First-principles data

InGaO3 (R-3, No. 148), (0001) plane strained biaxially by +1.6% | HSE06@PBE | computed band gap 3.0 eV; vs experiment: unstrained InGaO3 (β-Ga2O3 type, C2/m): band gap = 3.3 eV (approximate)
InGa2AlSe6 (R3, No. 146), uniaxial strain ∥ [0001]: -3%, transverse dimensions constant | DFT-LDA | computed band gap 0.0 eV
Al2NP (P3m1, No. 156), (0001) plane strained biaxially by -4.5% | GGA-PBE | computed band gap 0.0 eV
PtInTl (F-43m, No. 216) | DFT-LDA | computed band gap 0.0 eV
L10 NiFe (P4/mmm, No. 123), at p = 9 GPa | r2SCAN meta-GGA | computed band gap 0.0 eV
Sc3GaO6 (R3) | HSE06 hybrid DFT | computed band gap 6.1 eV
cubic strontium titanate, under uniaxial strain of -4.5% in the [111] direction | HSE06 hybrid DFT | computed band gap 3.1 eV; vs experiment: unstrained SrTiO3 (Pm-3m): band gap = 3.2 eV (298 K)
TiO2 (titanium dioxide) (P4_2/nmc, No. 137) | HSE06 hybrid DFT | computed band gap 4.0 eV; vs experiment: TiO2 (phase not stated): band gap = 3.0 eV (bulk)
PtPdSe4 (P2_1/c, No. 14), at p = 2 GPa | rSCAN | computed band gap 0.0 eV
rock-salt yttrium arsenide, in the YP lattice | GGA-PBEsol | computed band gap 0.0 eV
V2CN (P-3m1), +2% uniaxial strain along [0001], other dimensions held | GGA-PBEsol | computed band gap 0.0 eV
open-framework silicon (Si24), (100) plane strained biaxially by +1.5% | HSE06@PBE | computed band gap 1.1 eV; vs experiment: unstrained Si (Si24, orthorhombic, Cmcm): band gap = 1.3 eV (direct, approximate value)